Simulation summary

Task: estimate the HSE06 result for TiCdRb2O4 (I-4, no. 82).
Answer: C33 40.63 GPa, C44 22.62 GPa, Poisson's ratio (Voigt–Reuss–Hill average) 0.355, longitudinal sound speed in the polycrystalline material 3.894 km s⁻¹, polycrystalline shear wave velocity 1.847 km s⁻¹ and ΘD (elastic) 231.9 K

Q: What does GGA-PBEsol give for Sn2Sc6As (P-62m, no. 189)?
A: The C33 is 94.42 GPa, the C44 is 56.64 GPa, the Poisson's ratio (Voigt–Reuss–Hill average) is 0.275, the longitudinal sound speed in the polycrystalline material is 5.290 km s⁻¹, the polycrystalline shear wave velocity is 2.945 km s⁻¹ and the ΘD (elastic) is 350.7 K.

Q: What does HISS give for MgTaPd6 (P4/mmm)?
A: The C33 is 238.8 GPa, the C44 is 98.74 GPa, the Poisson's ratio (Voigt–Reuss–Hill average) is 0.286, the longitudinal sound speed in the polycrystalline material is 4.942 km s⁻¹, the polycrystalline shear wave velocity is 2.704 km s⁻¹ and the ΘD (elastic) is 362.8 K.

Q: What does GAM give for IrKSe2 (P-3m1, no. 164) (at the lattice parameters of KIrS2)?
A: The C33 is 137.0 GPa, the C44 is 48.15 GPa, the Poisson's ratio (Voigt–Reuss–Hill average) is 0.323, the longitudinal sound speed in the polycrystalline material is 4.534 km s⁻¹, the polycrystalline shear wave velocity is 2.319 km s⁻¹ and the ΘD (elastic) is 281.8 K.

Q: What does HSE06 give for GaAu2RhSc4 (R-3m, no. 166)?
A: The C33 is 196.9 GPa, the C44 is 38.88 GPa, the Poisson's ratio (Voigt–Reuss–Hill average) is 0.333, the longitudinal sound speed in the polycrystalline material is 4.492 km s⁻¹, the polycrystalline shear wave velocity is 2.248 km s⁻¹ and the ΘD (elastic) is 282.9 K.

Task: estimate the r²SCAN result for HfV6P4 (P-6m2).
Answer: C33 294.6 GPa, C44 90.26 GPa, Poisson's ratio (Voigt–Reuss–Hill average) 0.339, longitudinal sound speed in the polycrystalline material 6.653 km s⁻¹, polycrystalline shear wave velocity 3.282 km s⁻¹ and ΘD (elastic) 461.5 K

Task: estimate the GGA-PBEsol result for Sr2HfPbO6 (R3).
Answer: C33 158.7 GPa, C44 30.34 GPa, Poisson's ratio (Voigt–Reuss–Hill average) 0.348, longitudinal sound speed in the polycrystalline material 5.023 km s⁻¹, polycrystalline shear wave velocity 2.426 km s⁻¹ and ΘD (elastic) 336.1 K

Q: What does HSE06 give for Cu2InGaO4 (R-3m)?
A: The C33 is 415.9 GPa, the C44 is 23.10 GPa, the Poisson's ratio (Voigt–Reuss–Hill average) is 0.360, the longitudinal sound speed in the polycrystalline material is 5.779 km s⁻¹, the polycrystalline shear wave velocity is 2.700 km s⁻¹ and the ΘD (elastic) is 391.5 K.

Q: What does GGA-PBEsol give for RuCr2TiC2 (P63/mmc, no. 194)?
A: The C33 is 531.5 GPa, the C44 is 97.86 GPa, the Poisson's ratio (Voigt–Reuss–Hill average) is 0.302, the longitudinal sound speed in the polycrystalline material is 7.808 km s⁻¹, the polycrystalline shear wave velocity is 4.156 km s⁻¹ and the ΘD (elastic) is 636.6 K.

Q: What does GGA-PBEsol give for ZnMgCaSi2 (I-4m2, no. 119)?
A: The C33 is 120.1 GPa, the C44 is 27.25 GPa, the Poisson's ratio (Voigt–Reuss–Hill average) is 0.300, the longitudinal sound speed in the polycrystalline material is 5.675 km s⁻¹, the polycrystalline shear wave velocity is 3.031 km s⁻¹ and the ΘD (elastic) is 376.9 K.

Task: estimate the GGA-PBEsol result for ScNaTe2 (R-3m, no. 166).
Answer: C33 51.36 GPa, C44 20.23 GPa, Poisson's ratio (Voigt–Reuss–Hill average) 0.252, longitudinal sound speed in the polycrystalline material 3.639 km s⁻¹, polycrystalline shear wave velocity 2.095 km s⁻¹ and ΘD (elastic) 228.2 K

Q: What does BEEF-vdW give for InScLu2N (P4/mmm, no. 123)?
A: The C33 is 187.8 GPa, the C44 is 76.14 GPa, the Poisson's ratio (Voigt–Reuss–Hill average) is 0.196, the longitudinal sound speed in the polycrystalline material is 4.702 km s⁻¹, the polycrystalline shear wave velocity is 2.892 km s⁻¹ and the ΘD (elastic) is 350.8 K.

Task: estimate the GGA-PBEsol result for Cu3TeSe3Br (R3m).
Answer: C33 93.71 GPa, C44 4.87 GPa, Poisson's ratio (Voigt–Reuss–Hill average) 0.389, longitudinal sound speed in the polycrystalline material 3.373 km s⁻¹, polycrystalline shear wave velocity 1.439 km s⁻¹ and ΘD (elastic) 170.8 K

Q: What does r²SCAN give for Ti3CrC2N2 (P3m1, no. 156)?
A: The C33 is 606.7 GPa, the C44 is 90.95 GPa, the Poisson's ratio (Voigt–Reuss–Hill average) is 0.289, the longitudinal sound speed in the polycrystalline material is 9.158 km s⁻¹, the polycrystalline shear wave velocity is 4.987 km s⁻¹ and the ΘD (elastic) is 777.0 K.

Task: estimate the GGA-PBEsol result for Al2MgGeO6 (R3, no. 146).
Answer: C33 389.0 GPa, C44 116.1 GPa, Poisson's ratio (Voigt–Reuss–Hill average) 0.253, longitudinal sound speed in the polycrystalline material 9.196 km s⁻¹, polycrystalline shear wave velocity 5.288 km s⁻¹ and ΘD (elastic) 837.4 K

Task: estimate the r²SCAN result for Ni2PdIn4 (R-3m).
Answer: C33 112.4 GPa, C44 48.61 GPa, Poisson's ratio (Voigt–Reuss–Hill average) 0.400, longitudinal sound speed in the polycrystalline material 3.812 km s⁻¹, polycrystalline shear wave velocity 1.558 km s⁻¹ and ΘD (elastic) 196.1 K

Q: What does HSE06 give for Fe2P-type Pt2Ge (P-62m, no. 189)?
A: The C33 is 230.7 GPa, the C44 is 86.43 GPa, the Poisson's ratio (Voigt–Reuss–Hill average) is 0.400, the longitudinal sound speed in the polycrystalline material is 4.012 km s⁻¹, the polycrystalline shear wave velocity is 1.641 km s⁻¹ and the ΘD (elastic) is 222.9 K.

Task: estimate the GGA-PBEsol result for Li2MgGeS4 (I-42m, no. 121).
Answer: C33 51.59 GPa, C44 21.50 GPa, Poisson's ratio (Voigt–Reuss–Hill average) 0.324, longitudinal sound speed in the polycrystalline material 5.261 km s⁻¹, polycrystalline shear wave velocity 2.683 km s⁻¹ and ΘD (elastic) 328.0 K

Task: estimate the GGA-PBEsol result for Al3WCo2 (P-4m2, no. 115).
Answer: C33 223.9 GPa, C44 26.04 GPa, Poisson's ratio (Voigt–Reuss–Hill average) 0.368, longitudinal sound speed in the polycrystalline material 5.462 km s⁻¹, polycrystalline shear wave velocity 2.495 km s⁻¹ and ΘD (elastic) 340.6 K

Q: What does r2SCAN+D3(BJ) give for HfZr2S6 (P-31m) (on the lattice of HfTi2S6)?
A: The C33 is 79.06 GPa, the C44 is 17.31 GPa and the Poisson's ratio (Voigt–Reuss–Hill average) is 0.260.

Task: estimate the GGA-PBEsol result for InAg6Sb (I4/mmm, no. 139).
Answer: C33 142.7 GPa, C44 39.16 GPa, Poisson's ratio (Voigt–Reuss–Hill average) 0.396, longitudinal sound speed in the polycrystalline material 3.549 km s⁻¹, polycrystalline shear wave velocity 1.474 km s⁻¹ and ΘD (elastic) 187.6 K

Task: estimate the r²SCAN result for Al3Rh2 (P-3m1, no. 164).
Answer: C33 293.0 GPa, C44 47.60 GPa, Poisson's ratio (Voigt–Reuss–Hill average) 0.336, longitudinal sound speed in the polycrystalline material 6.221 km s⁻¹, polycrystalline shear wave velocity 3.089 km s⁻¹ and ΘD (elastic) 416.0 K

Task: estimate the GGA-PBEsol result for CdSiO3 (R-3, no. 148).
Answer: C33 275.2 GPa, C44 41.60 GPa, Poisson's ratio (Voigt–Reuss–Hill average) 0.334, longitudinal sound speed in the polycrystalline material 6.835 km s⁻¹, polycrystalline shear wave velocity 3.417 km s⁻¹ and ΘD (elastic) 522.5 K

Q: What does HSE06 give for Ir5InAl4 (P4/mmm)?
A: The C33 is 360.1 GPa, the C44 is 105.6 GPa, the Poisson's ratio (Voigt–Reuss–Hill average) is 0.287, the longitudinal sound speed in the polycrystalline material is 5.290 km s⁻¹, the polycrystalline shear wave velocity is 2.890 km s⁻¹ and the ΘD (elastic) is 398.1 K.